First-principles data

3C-SiC [F-43m], hafnium substitutional on carbon, charge state 0, optimized geometry with off-center Hf, similar to an interstitial-vacancy complex by HSE06 (remark: from a small supercell, whose images affect the defect strongly) → distance from Hf to C (the 3 nearest C among the neighbors of Hf and of its starting site) 2.33 Å, stretching force constant between Hf and C (the 3 nearest C among the neighbors of Hf and of its starting site) 6.0 eV/Å², distance from Hf to Si (the 3 nearest Si among the neighbors of Hf and of its starting site) 2.33 Å, stretching force constant between Hf and Si (the 3 nearest Si among the neighbors of Hf and of its starting site) 17.3 eV/Å², distance from Hf to Si (the 4th nearest Si among the neighbors of Hf and of its starting site) 2.72 Å, stretching force constant between Hf and Si (the 4th nearest Si among the neighbors of Hf and of its starting site) 4.6 eV/Å²